First-principles data

Calculations on TiAu2Al (P4/mmm) with MS0 yield a theoretical band gap of 0.00 eV. With PBEsol+SOC, we obtain for the (100) facet of Pu2Pd2In (P4/mbm) (11.1 Å film) (remark: not the ground state) a theoretical band gap of 0.00 eV. Calculations on the (110) surface of Hf4PdCu (P4/mmm) (6.7 Å film) with N12 yield a theoretical band gap of 0.00 eV. Calculations on the (11-20) facet of NiSiP2 (P3m1) (6.9 Å film) with DFT-LDA yield a theoretical band gap of 0.00 eV. Calculations on Zr2Co3Si4 (Cmce) with HSE12 yield a theoretical band gap of 0.00 eV. Calculations on the (10-10) facet of Hf2AlB6 (P6/mmm) (9.2 Å film) with mBEEF yield a theoretical band gap of 0.00 eV. Calculations on the (100) surface of BeZnSn2As4 (I-42m) (11.5 Å film) with HSE06 hybrid DFT yield a theoretical band gap of 0.35 eV. With HSE06 hybrid DFT, we obtain for the (100) facet of Mg2Cd3S5 (Imm2) (8.1 Å film) a theoretical band gap of 3.28 eV. With HSE06+D3(BJ), we obtain for a freestanding sheet of W3Mo2S10 (Cm) (1 layer) a theoretical band gap of 2.21 eV. With GGA-PBEsol, we obtain for Cs2Al2P2S (C2/m) a theoretical band gap of 1.74 eV. Calculations on the (10-10) facet of LaAg3Sb2 (P-3m1) (4.0 Å film) with PBEsol+D3 yield a theoretical band gap of 0.00 eV. Calculations on the (11-20) facet of In2AuCoSb2 (R-3m) (6.7 Å film) with HSE06 hybrid DFT yield a theoretical band gap of 0.00 eV. With HSE06 hybrid DFT, we obtain for the (010) facet of Mg3S2Se (Immm) (7.9 Å film) a theoretical band gap of 2.90 eV. Calculations on ScAgSe2 (P212121) with DFT-LDA yield a theoretical band gap of 0.44 eV. With MS1, we obtain for a freestanding sheet of HfSHBr (R3m) (2 layers) a theoretical band gap of 1.12 eV. Calculations on the (001) facet of Sc2CrC2 (C2/m) (11.0 Å film) with GGA-PBEsol yield a theoretical band gap of 0.00 eV. Calculations on VSnGe (P3212) with r2SCAN meta-GGA yield a theoretical band gap of 0.00 eV. With HISS+SOC, we obtain for CsNaHgTe2 (I-4m2) a theoretical band gap of 1.13 eV. With HSE06 hybrid DFT, we obtain for the (010) facet of FeCo6Ga5 (Cmmm) (12.1 Å film) a theoretical band gap of 0.00 eV. With HSE06 hybrid DFT, we obtain for the (100) facet of Pt5Cu (C2/m) (5.8 Å film) a theoretical band gap of 0.00 eV. With evGW0@r2SCAN, we obtain for ZnInNO (Pmc21) a theoretical band gap of 0.88 eV. With HSE06 hybrid DFT, we obtain for Zr2Sn (P4/nmm) a theoretical band gap of 0.00 eV. Calculations on a (11-20) surface slab of PtFeO2 (about 8 Å thick (on the ordered crystal's own axes)) with vdW-DF2 yield a theoretical band gap of 0.00 eV. Calculations on the (100) surface of LuAgTe2 (P-421m) (10.3 Å film) with r2SCAN+SOC yield a theoretical band gap of 0.93 eV. With HSEsol, we obtain for a freestanding sheet of Tl2ReBr6 (C2/m) (2 layers) (remark: not the ground state) a theoretical band gap of 2.10 eV. Calculations on the (100) surface of Ti6RuFe (I4/mmm) (6.3 Å film) with HSE06 hybrid DFT yield a theoretical band gap of 0.00 eV. Calculations on the (010) surface of FeSbSe (P21/c) (9.0 Å film) with GGA-PBEsol yield a theoretical band gap of 0.00 eV. With vdW-DF-cx, we obtain for the (11-20) facet of LuBiO2 (R-3m) (5.1 Å film) a theoretical band gap of 0.00 eV. With GGA-PBEsol, we obtain for HNiOCl (R3m) a theoretical band gap of 0.76 eV. With HSEsol+SOC, we obtain for the (010) facet of BaSI (C2/m) (6.4 Å film) a theoretical band gap of 3.19 eV. With HSE12s, we obtain for cesium calcium bromide (Cmcm) a theoretical band gap of 5.64 eV. With HSE06 hybrid DFT, we obtain for Fe4Al3 (I4/mmm) a theoretical band gap of 0.00 eV.